1. w-BN in P63mc, -1.5% biaxial strain in the (0001) plane: PET-OMat-S (machine-learned potential) minimum optical phonon frequency ω_min at the Γ point (imaginary modes negative) 462.6 1/cm
2. WMoO6 in P4/mmm, tetragonal: PET-MAD-S 1.6 (machine-learned potential) minimum optical phonon frequency ω_min at the Γ point (imaginary modes negative) -339.8 1/cm
3. orthorhombic silicon diselenide in Ibam, orthorhombic, -1.5% biaxial strain in the (001) plane: rev-vdW-DF2 minimum optical phonon frequency ω_min at the Γ point (imaginary modes negative) 60.38 1/cm
4. NaCl-type scandium bismuthide, +1% uniaxial strain along [111], other dimensions held: DFT (PBE) minimum optical phonon frequency ω_min at the Γ point (imaginary modes negative) 175.7 1/cm
5. InGaAlN3 in Cc, monoclinic: SevenNet-0+D3(BJ) (machine-learned potential) minimum optical phonon frequency ω_min at the Γ point (imaginary modes negative) 119.4 1/cm
6. CuMnRh2F12 in P-1, triclinic: PET-OMat-S (machine-learned potential) (remark: not the ground state) minimum optical phonon frequency ω_min at the Γ point (imaginary modes negative) 80.95 1/cm
7. 2H-silicon, +1.6% uniaxial strain along [0001]: DFT (PBEsol) minimum optical phonon frequency ω_min at the Γ point (imaginary modes negative) 101.1 1/cm
8. SnSi5 in P3m1: DFT (PBE) minimum optical phonon frequency ω_min at the Γ point (imaginary modes negative) 67.14 1/cm
9. MnPtGa in F-43m, cubic: DFT (PBE) (remark: not the ground state) minimum optical phonon frequency ω_min at the Γ point (imaginary modes negative) 153.6 1/cm
10. ZnHgSSe in R3m, rhombohedral: Stillinger-Weber (force field) minimum optical phonon frequency ω_min at the Γ point (imaginary modes negative) 68.92 1/cm
11. tin antimonide in P6/mmm, hexagonal, at 1.5 GPa: PET-OMat-S (machine-learned potential) minimum optical phonon frequency ω_min at the Γ point (imaginary modes negative) 44.22 1/cm
12. Ge2SeTe in P4/mmm, tetragonal, at 0.5 GPa: r2SCAN meta-GGA minimum optical phonon frequency ω_min at the Γ point (imaginary modes negative) -125.3 1/cm